DFT results

We ran GGA-PBE on Ir (Fd$\bar{3}$m, cubic) and found that its DOS near E$_F$ (about ±0.2 eV) is 1.794 states/eV per atom and its energy relative to fcc is 767.1 meV atom⁻¹. When Ni$_2$SeS (P$\bar{6}$m2, hexagonal) (under +5.4% shear between [1$\bar{1}$00] and [0001]) is calculated with LDA (remark: doubtful: the average over energy may be far from the value at the Fermi level itself, and can even change the other way), the DOS near E$_F$ (about ±0.2 eV) is 0.590 states/eV per atom. When TiNb$_2$O$_6$ (P$\bar{3}$m1, trigonal) is calculated with GGA-PBEsol (remark: doubtful), the DOS near E$_F$ (about ±0.2 eV) is 0.958 states/eV per atom and the spin polarization ratio near the Fermi energy is 4.12 %. In experiments on W (Im-3m), the shear modulus is 161 GPa (approximate value), the Young's modulus is 411 GPa (fiber), the C11 is 501 GPa (bcc) and the C12 is 204.53 GPa (bcc, single crystal, 300 K). When W (Im-3m) is calculated with GGA-PBE, the DOS near E$_F$ (about ±0.2 eV) is 0.447 states/eV per atom, the average electron speed at the Fermi level is 7.998 10⁵ m/s, the shear modulus (VRH average) is 152.9 GPa, the VRH-averaged elastic modulus E is 393.2 GPa, the elastic constant C$_{11}$ is 521.6 GPa and the elastic constant C$_{12}$ is 198.9 GPa. We ran GGA-PBE on Pt$_3$Pd$_3$CoMn (Pmm2, orthorhombic) (under +4.5% shear between [010] and [100]) and found that its DOS near E$_F$ (about ±0.2 eV) is 1.121 states/eV per atom, its spin polarization ratio near the Fermi energy is -32.39 %, its maximum atom-resolved spin moment is 3.859 μ_B, its strain-induced change in total energy is 10.11 meV atom⁻¹ and its shear stress component is 4.863 GPa. We ran LAK on BiTiPb$_2$O$_6$ (Fm$\bar{3}$m, cubic) (P = 4 GPa) and found that its DOS near E$_F$ (about ±0.2 eV) is 0.194 states/eV per atom. We ran WC on In$_2$AuSb$_2$ (P$\bar{1}$, triclinic) and found that its DOS near E$_F$ (about ±0.2 eV) is 0.389 states/eV per atom. When FeMn$_3$P$_4$ (Pm, monoclinic) (+0.75% isotropic strain within the (010) plane) is calculated with GGA-PBE, the DOS near E$_F$ (about ±0.2 eV) is 0.629 states/eV per atom, the spin polarization ratio near the Fermi energy is -47.45 %, the maximum atom-resolved spin moment is 1.515 μ_B, the strain-induced change in total energy is 1.510 meV atom⁻¹ and the average in-plane stress (tensile positive) is 2.699 GPa. When ZrHfNi$_4$Si$_4$ (Cmmm, orthorhombic) (-0.5% axial strain in the [010] direction) is calculated with GGA-PBEsol, the DOS near E$_F$ (about ±0.2 eV) is 0.522 states/eV per atom, the strain-induced change in total energy is 0.173 meV atom⁻¹ and the uniaxial stress σ (positive in tension) is -0.867 GPa. We ran AM05 on HfCuPbO$_4$ (I4mm, tetragonal) and found that its DOS near E$_F$ (about ±0.2 eV) is 0.119 states/eV per atom. When BaZrAl4Ge4 (P2/m) (-0.5% biaxial strain in the (001) plane) is calculated with GGA-PBE, the DOS near E$_F$ (about ±0.2 eV) is 0.423 states/eV per atom and the average in-plane stress (tensile positive) is -0.434 GPa. When VSi (Cmmm, orthorhombic) is calculated with r²SCAN, the DOS near E$_F$ (about ±0.2 eV) is 0.636 states/eV per atom and the average electron speed at the Fermi level is 4.898 10⁵ m/s.